DFT results

HSE12s predicts that MnPd8 intermetallic (I4/mmm) (spins ferromagnetic) has a net spin moment of 0.81 μB per atom.

GGA-PBEsol gives the tin lead selenide Sn4PbSe5 (I4/m) (+2.4% uniaxial strain along [100], other dimensions held) a strain energy E_s of 5.486 meV atom⁻¹ and a longitudinal stress in uniaxial tension (+) or compression (−) of 2.656 GPa.

PET-OMAD-S (machine-learned potential) gives Na2Cd2AsP (P-4m2) a single-crystal elastic constant C44 of 23.53 GPa, a Hill-averaged Poisson ratio of 0.258, a polycrystalline longitudinal elastic wave velocity v_l of 4.099 km/s, a transverse wave speed c_T in a polycrystalline solid of 2.342 km/s and an elastic-constant Debye temperature T_D of 275.7 K.

r2SCAN+rVV10 gives K2Sc2As2O (I4/mmm) an E_f of -1.76 eV atom⁻¹.

LDA predicts that PbCd2Se2Te (P3m1) has an E_f of -0.43 eV atom⁻¹.

HSE predicts that Sc4ZrAg intermetallic (P4/mmm) (+2.4% biaxial strain in the (001) plane) has a calculated VBM–CBM gap of 0.00 eV.

PET-MAD-S 1.6 (machine-learned potential) gives Ti2VNi3 intermetallic (R-3m) (+2% uniaxial strain along [1-100]) a strain energy E_s of 3.724 meV atom⁻¹ and a longitudinal stress in uniaxial tension (+) or compression (−) of 4.719 GPa.

OFR2 predicts that 1T-TaS2 (+1% uniaxial strain along [11-20]) has a near-Fermi-level density of states (DOS, window half-width ≈ 0.2 eV) of 0.539 states/eV per atom and an average band velocity magnitude at E_F of 4.998 10⁵ m/s.

rev-vdW-DF2 predicts that In2Ga4Te3S3 (Cm) (+4.5% shear strain between [010] and [001]) has a strain energy E_s of 1.660 meV atom⁻¹ and a shear component of the stress tensor of 0.426 GPa.

r2SCAN+D3(BJ) predicts that the titanium molybdenum sulfide TiMo2S6 (Cm) (remark: doubtful: the gap is so narrow that the bands may be crossed or inverted) has a calculated E_g^dir of 0.240 eV.

GGA-PBEsol gives the chromium nickel silicide CrNiSi (Pnma) (spins up-up-down-down) a mean atomic volume of 11.4 A^3/atom.

TM predicts that TaRh3Co3Al intermetallic (Amm2) (+1.5% shear strain between [001] and [010]) has a near-Fermi-level density of states (DOS, window half-width ≈ 0.2 eV) of 0.858 states/eV per atom.

rev-vdW-DF2 predicts that MgZrRuRh (P-43m) (remark: doubtful: it includes the strain energy of another functional's geometry) has an E_f of -0.52 eV atom⁻¹.

r²SCAN predicts that ZrPt2In intermetallic (P4_2/mmc) has a crystal density of 13.41 g/cm³ and a nearest-neighbor distance averaged over all atoms of 2.842 Å.

r²SCAN predicts that Sr2SiGeH12 (R-3m) (+1.2% biaxial strain in the (0001) plane) has a CBM effective mass of 0.32 m_e.

GGA-PBEsol gives the gold bismuth oxide Au3BiO6 (Cmmm) a near-Fermi-level density of states (DOS, window half-width ≈ 0.2 eV) of 0.520 states/eV per atom.